[DFT-HSE06] perovskite PrScO3 (remark: 4f levels left out): calculated electronic band gap = 6.11 eV; vs expt.: band gap = 4.74 eV